Q: What does r2SCAN+SOC give for the point defect Sn_Bi in Sc-Zr-Ni-Bi compound Sc₄ZrNi₂Bi (Fmmm) (1 out of 4)?
A: The density of states within about 0.4 eV of the Fermi level is 0.965 states/eV per atom.

Q: What does GGA-PBEsol give for VMnFeAl (F-43m)?
A: The lowest optical phonon at the zone centre (negative if imaginary) is 236.1 cm⁻¹.

Task: estimate the r2SCAN+D3(BJ)+SOC result for 6R-tantalum disulphide.
Answer: density of states within about 0.4 eV of the Fermi level 0.495 states/eV per atom

Q: What does BEEF-vdW give for a (11-20) slab of Fe-Co-Ni compound FeCo₂Ni (R3m) (film thickness 7.4 Å)?
A: The net magnetic moment is 1.67 μB/atom.